DFT results

With PBEsol, we obtain for an ordered alloy with Ta on 1 of 16 Cu sites in Cu in Fm-3m (neutral Cu15Ta cell of symmetry Im-3m) a mean a-axis lattice parameter in terms of the host cell of 3.612 Å. Calculations on an ordered alloy with Sc substituting for 1 of 16 Ru atoms in Ru in P6_3/mmc (modeled as electrically neutral Ru15Sc in a P-6m2 cell) with r2SCAN yield a mean a-axis lattice parameter in terms of the host cell of 2.717 Å and an average lattice parameter c referred to the host unit cell of 4.315 Å.